DFT results

Sc2SbTe (P6_3/mmc, no. 194); PET-OMat-S (machine-learned potential); shear modulus (Hill average) 35.45 GPa; Young's modulus (Hill average) 89.67 GPa; elastic constant C11 97.43 GPa; elastic constant C12 41.41 GPa; elastic constant C13 48.13 GPa; elastic constant C33 101.9 GPa